{"formula": "RbMoTeO6", "sg": "P312", "case": "(11-20) surface, 10.7 Å film", "xc": "DFT-HSE06", "calculated VBM–CBM gap [eV]": 3.80}
{"formula": "Ag2Ga2SO3", "sg": "C2", "xc": "DFT-r2SCAN", "calculated VBM–CBM gap [eV]": 0.74}
{"formula": "ordered SnS0.5Se1.5", "sg": "Cm", "xc": "PBEsol+D3", "calculated VBM–CBM gap [eV]": 0.74}
{"formula": "Mg3Ga2Al", "sg": "Ibam", "case": "(0 1 0) surface plane, film 7.1 angstroms in thickness", "xc": "r²SCAN+SOC", "calculated VBM–CBM gap [eV]": 0.00}
{"formula": "Cs5HF4", "sg": "I4/m", "case": "(1 1 0) surface plane, film 13.4 angstroms in thickness", "xc": "DFT-HSE06", "calculated VBM–CBM gap [eV]": 3.23}
{"formula": "HgTeSe2", "sg": "C2/m", "case": "atomically thin sheet, 1-layer-thick film", "xc": "HSE06+D3", "calculated VBM–CBM gap [eV]": 2.29}
{"formula": "ordered Mg0.4Cd0.6S", "sg": "R-3m", "case": "(11-20) surface plane, film 5.6 angstroms in thickness", "xc": "r²SCAN+D4", "calculated VBM–CBM gap [eV]": 0.00}
{"formula": "CsScMnBr6", "sg": "P312", "case": "(11-20) surface, 10.2 Å film", "xc": "HISS", "calculated VBM–CBM gap [eV]": 4.59}
{"formula": "VHf2TaC4", "sg": "R-3m", "case": "(11-20) surface, 6.3 Å film", "xc": "DFT-HSE06", "calculated VBM–CBM gap [eV]": 0.00}
{"formula": "K2LaReN4", "sg": "I-4", "case": "(1 0 0) surface plane, film 12.1 angstroms in thickness", "xc": "DFT-PBEsol", "calculated VBM–CBM gap [eV]": 2.21}
{"formula": "Pt4AgCu5", "sg": "P4/mmm", "xc": "DFT-PBEsol", "calculated VBM–CBM gap [eV]": 0.00}
{"formula": "Cu2ZrSSeTe", "sg": "C2/m", "case": "(0 0 1) surface plane, film 7.0 angstroms in thickness", "xc": "HSEsol", "calculated VBM–CBM gap [eV]": 1.02}
{"formula": "MgRuGa", "sg": "I4mm", "case": "(1 1 0) surface plane, film 6.7 angstroms in thickness", "xc": "DFT-HSE06", "calculated VBM–CBM gap [eV]": 0.00}
{"formula": "HfSnO4", "case": "(001) film, about 10 Å thick (on the ordered crystal's own axes), with Se for the outermost O", "xc": "rev-vdW-DF2", "calculated VBM–CBM gap [eV]": 0.22}
{"formula": "cesium tetrahydridoborate", "sg": "F-43m", "case": "(0 0 1) surface plane, film 14.4 angstroms in thickness", "xc": "DFT-PBEsol", "calculated VBM–CBM gap [eV]": 5.32}
{"formula": "lanthanum dititanate", "case": "(110)-oriented film, approximately 12 Å thick, indexed in the ordered unit cell, with Se on the outermost O sites", "xc": "DFT-HSE06", "calculated VBM–CBM gap [eV]": 3.92}
{"formula": "LaCN2F", "sg": "Cmcm", "case": "(1 0 0) surface plane, film 3.8 angstroms in thickness", "xc": "optPBE-vdW", "calculated VBM–CBM gap [eV]": 3.38}
{"formula": "Mo4C3", "sg": "R3m", "xc": "DFT-PBEsol", "calculated VBM–CBM gap [eV]": 0.00}
{"formula": "RhPd4Ni4", "sg": "I4/mmm", "case": "(1 1 0) surface plane, film 11.2 angstroms in thickness", "xc": "DFT-PBEsol", "calculated VBM–CBM gap [eV]": 0.00}
{"formula": "WPt3Cu2", "sg": "P4/mmm", "case": "(110) surface, 5.9 Å film", "xc": "DFT (LDA)", "calculated VBM–CBM gap [eV]": 0.00}
{"formula": "CaZn4Al2", "sg": "I4/mmm", "case": "(101) surface, 8.2 Å film", "xc": "DFT-PBEsol", "calculated VBM–CBM gap [eV]": 0.00}
{"formula": "Nb5Au", "sg": "P-1", "xc": "HSE03", "calculated VBM–CBM gap [eV]": 0.00}
{"formula": "Mg5ZnO6", "sg": "P-4m2", "xc": "DFT-HSE06", "calculated VBM–CBM gap [eV]": 4.02}
{"formula": "YSc5P6", "sg": "C2/m", "xc": "vdW-DF", "calculated VBM–CBM gap [eV]": 0.00}